First-principles data

At the PBEsol on r2SCAN+rVV10 geometries level, a substrate-free TiO2 film (tetragonal rutile, P42/mnm) with (100) orientation and 5 layers of cations (no adsorbates) (remark: not checked against measurements; these methods wrongly put other TiO2 phases below rutile) shows a relative energy E_rel (bulk P42/mnm rutile = 0) of 286.0 meV per cation.